r2SCAN gives monoclinic KAlTi2O6 [C2/c] a hole eff. mass (directional harmonic avg.) of 2.307 m0.
MS-PBEl predicts that RbYTlInI6 [R3] has a hole eff. mass (directional harmonic avg.) of 1.452 m0.
PBEsol gives monoclinic InGaAlP3 [Cc] a hole eff. mass (directional harmonic avg.) of 0.242 m0, a G_Hill of 42.53 GPa, a polycrystalline Young's modulus (Hill) of 108.2 GPa, a Poisson's ratio (Hill) of 0.272 and a Vickers hardness (empirical model) of 6.422 GPa.
optB88-vdW gives monoclinic Sn3GeS4Se4 [Pm] a hole eff. mass (directional harmonic avg.) of 0.483 m0.
r²SCAN+D3(BJ) predicts that monoclinic W2MoSe2S2Te2 [Cm] has a hole eff. mass (directional harmonic avg.) of 0.873 m0 and an E_mix (ref. W2MoS4Te2 and W2MoSe4Te2, both Cm) of 9.251 meV atom⁻¹.
HSEsol predicts that triclinic In3GaSe4Te4 [P1] has a hole eff. mass (directional harmonic avg.) of 0.395 m0.
r²SCAN+SOC gives In2Al3GaP4As2 [C2] a hole eff. mass (directional harmonic avg.) of 0.259 m0 and an E_mix (ref. InAl2P2As and InGa2P2As, both Imm2) of 3.579 meV atom⁻¹.
rev-vdW-DF2 predicts that a freestanding sheet of tetragonal bismuth(III) oxychloride (2 layers) has a hole eff. mass (directional harmonic avg.) of 0.761 m0.
PBEsol gives orthorhombic KSrBr3 [Cmcm] a hole eff. mass (directional harmonic avg.) of 1.231 m0, a G_Hill of 5.94 GPa, a polycrystalline Young's modulus (Hill) of 16.00 GPa, a Poisson's ratio (Hill) of 0.347 and a longitudinal wave velocity of the polycrystalline aggregate of 2.679 km s⁻¹.
BEEF-vdW predicts that monoclinic Sc2Sb2SeS5 [Pm] has a hole eff. mass (directional harmonic avg.) of 0.867 m0 and an E_mix (ref. ScSbSe3 and ScSbS3, both P21/m) of -0.081 meV atom⁻¹.
mBJ gives rhombohedral Ca6SiGeN6 [R3] a hole eff. mass (directional harmonic avg.) of 1.299 m0.
r2SCAN predicts that a sheet of InSb3S6 [Cmc21] (1 layer) has a hole eff. mass (directional harmonic avg.) of 1.321 m0.
WC predicts that B12SbP [R3m] has a hole eff. mass (directional harmonic avg.) of 0.653 m0.
r²SCAN+rVV10 predicts that orthorhombic Pb2Sn2Se2STe [Amm2] has a hole eff. mass (directional harmonic avg.) of 0.146 m0.
r2SCAN gives tetragonal KYTe4 [P4/nbm] a hole eff. mass (directional harmonic avg.) of 0.371 m0, a G_Hill of 17.95 GPa, a polycrystalline Young's modulus (Hill) of 44.54 GPa, a single-crystal elastic constant C11 of 63.95 GPa, a single-crystal elastic constant C12 of 39.72 GPa and a single-crystal elastic constant C13 of 10.03 GPa.
SCAN+rVV10 gives monoclinic Ga2TeSe [P2/m] a hole eff. mass (directional harmonic avg.) of 0.193 m0.